First-principles data

Q: What does r²SCAN give for the neutral selenium vacancy (VSe) in ordered PdSe₀.₅S₁.₅ (space group P2₁) (supercell size: 24 atoms)?
A: The mean radial displacement of the defect's first coordination shell (positive outward) is -0.157 angstrom and the maximum change in position of a host atom is 0.457 angstrom.

Task: estimate the r²SCAN+D3(BJ) result for a neutral Sn-on-Pd antisite in PdSnS4 (space group C2/m) (36-atom cell).
Answer: mean radial displacement of the defect's first coordination shell (positive outward) 0.155 angstrom and maximum change in position of a host atom 0.166 angstrom

Q: What does r²SCAN give for the neutral palladium vacancy (Vac_Pd) (site 1 of 5) in GaPd₁₄V (space group P4/mmm) (supercell size: 32 atoms)?
A: The mean radial displacement of the defect's first coordination shell (positive outward) is -0.029 angstrom and the maximum change in position of a host atom is 0.040 angstrom.

Q: What does r²SCAN give for the neutral silicon vacancy (VSi) (9-fold site) in HfRh₆Si₄ (space group P6̄m2) (supercell size: 33 atoms)?
A: The mean radial displacement of the defect's first coordination shell (positive outward) is -0.037 angstrom and the maximum change in position of a host atom is 0.109 angstrom.

Task: estimate the r²SCAN result for a neutral Ga vacancy (next to 3 As and 1 Sb) in Ga4PAs2Sb (space group Pm) (32-atom cell).
Answer: mean radial displacement of the defect's first coordination shell (positive outward) -0.289 angstrom and maximum change in position of a host atom 0.773 angstrom

Task: estimate the PBEsol result for the neutral oxygen vacancy (Vac_O) (site 1 of 4) in MnO₈V₃ (space group C2) (supercell size: 24 atoms) (remark: not the ground state).
Answer: mean radial displacement of the defect's first coordination shell (positive outward) -0.223 angstrom and maximum change in position of a host atom 0.376 angstrom

Task: estimate the r²SCAN result for the neutral antimony vacancy (VSb) (site 1 of 5) in Ga₆PSb₅ (space group Pm) (supercell size: 24 atoms).
Answer: mean radial displacement of the defect's first coordination shell (positive outward) -0.774 angstrom and maximum change in position of a host atom 2.708 angstrom

Task: estimate the r²SCAN result for a neutral Fe vacancy in Ta3Fe (space group Pm-3n) (32-atom cell).
Answer: mean radial displacement of the defect's first coordination shell (positive outward) 0.053 angstrom and maximum change in position of a host atom 0.057 angstrom

Task: estimate the r²SCAN result for the neutral carbon vacancy (VC) in C₂GaHf₄Se (space group P6̄m2) (supercell size: 32 atoms).
Answer: mean radial displacement of the defect's first coordination shell (positive outward) 0.065 angstrom and maximum change in position of a host atom 0.081 angstrom

Task: estimate the r²SCAN+D3(BJ) result for a neutral Sc vacancy (next to 3 Se and 3 Te) in ScSbSe2Te (space group P1) (40-atom cell).
Answer: mean radial displacement of the defect's first coordination shell (positive outward) -0.014 angstrom and maximum change in position of a host atom 0.543 angstrom

Q: What does PBEsol give for the neutral gadolinium vacancy (VGd) (site 2 of 4) in gadolinium digermanate (space group P1) (supercell size: 44 atoms) (remark: doubtful)?
A: The mean radial displacement of the defect's first coordination shell (positive outward) is 0.150 angstrom and the maximum change in position of a host atom is 0.608 angstrom.

Q: What does r²SCAN give for the neutral indium vacancy (VIn) (4-fold site) in BaIn₂IrPd (space group P4/nmm) (supercell size: 30 atoms)?
A: The mean radial displacement of the defect's first coordination shell (positive outward) is 0.150 angstrom and the maximum change in position of a host atom is 0.182 angstrom.